Simulation summary

cubic LaLu<sub>3</sub>N<sub>4</sub> (lanthanum lutetium nitride) in Pm-3m / LDA / calculated density 10.64 g cm⁻³ / mean NN distance 2.413 Å / cell length a 4.825 Å / average distance d<sub>avg</sub> from Lu to the 6 nearest atoms 2.413 Å / average distance d<sub>avg</sub> from La to the 6 nearest atoms 2.413 Å